InAlPAs (space group Pm), uniaxial strain ∥ [010]: +1.5% by r2SCAN -> mean electron mass 0.13 electron masses
Ba₂Sb₂O₅ (space group P2₁/c), (001) in-plane biaxial strain of -1% by r2SCAN -> mean electron mass 0.58 electron masses
thortveitite-type cadmium pyroarsenate, (001) in-plane biaxial strain of +1.5% by LDA -> mean electron mass 0.25 electron masses
HfSi5N8 (space group I-4) by LAK -> mean electron mass 0.83 electron masses
Ti₃Pt₃Ge₂Si (space group C222) by PBE -> mean electron mass 0.58 electron masses
W4S5Se3 (space group P3m1), -2% biaxial strain in the (0001) plane by LDA -> mean electron mass 0.52 electron masses
Li₄TiCO₆ (space group C2), (001) in-plane biaxial strain of -1% by PBEsol (remark: doubtful) -> mean electron mass 5.95 electron masses
Hf2ZrSiO8 (space group P2) by SCAN -> mean electron mass 0.92 electron masses